[transition-state theory on RPBE//r2SCAN+rVV10] otherwise clean Si(001)-2×1, strained by −3.0% in its plane, reaction SiH2* → SiH* + H* (decomposition of an adsorbed fragment; the group's H moves to a surface Si atom that is bonded to its site) bridging neighbouring atoms of two dimers in one row (Si and Si), 2.22 nm² cell (remark: r2SCAN+rVV10 missed its lab check on barriers; a spin crossing wasn't calculated; a state with two lone dangling bonds may have a lower, spin-polarized form): log10 of the rate constant in s⁻¹ at 400 °C = 7.5, log10 of the rate constant in s⁻¹ at 600 °C = 8.8, log10 of the rate constant in s⁻¹ at 800 °C = 9.6, log10 of the rate constant in s⁻¹ at 1000 °C = 10.1
[transition-state theory on HSE06-D3(BJ)//r2SCAN+rVV10] amorphous SiO2 with 1.4 × 10¹⁴ free OH groups/cm², etch step (*O)3SiF + HF(g) + HF(g) → (*O)2SiF2 + *OH + HF(g) (HF breaking the Si-O back bond, with a second HF as the proton's relay), site: Si, initial bonds: F 1.58 Å, O 1.62 Å, O 1.64 Å, O 1.66 Å, bond broken: 1.66 Å, cell area: 1.45 nm² (remark: r2SCAN+rVV10 missed its lab check on barriers; a lower adsorbed state, with the proton already passed, may exist; one patch of a glass that a learned potential made; one site of one small amorphous model; the surface is metastable, as it has a lower form): log10(k/s⁻¹) for barrier crossing from the adsorbed state at 25 °C = -3.6, log10(k/s⁻¹) for barrier crossing from the adsorbed state at 250 °C = 3.4, log10(k/s⁻¹) for barrier crossing from the adsorbed state at 600 °C = 7.1
[transition-state theory on HSE06-D3(BJ)//r2SCAN+rVV10 with a ωB97M-V cluster correction] H-covered Si(001)-2×1, with its top three layers of Ge, reaction H* + H* → H2(g) (recombinative desorption) at the two atoms of one dimer (Ge-H and Ge-H), surface cell area 2.36 nm² (remark: r2SCAN+rVV10 missed its lab check on barriers; a higher saddle may lie on the way; other bonds change too; the surface rearranged as it relaxed): log10 of the rate constant in s⁻¹ at 400 °C = -4.6, log10 of the rate constant in s⁻¹ at 600 °C = -0.4, log10 of the rate constant in s⁻¹ at 800 °C = 2.3, log10 of the rate constant in s⁻¹ at 1000 °C = 4.1